First-principles data

Al4CuNi2Pt(110) surface (P4mm, No. 99), 4.1 Å film / GGA-PBEsol / E_surf 1.53 J m⁻²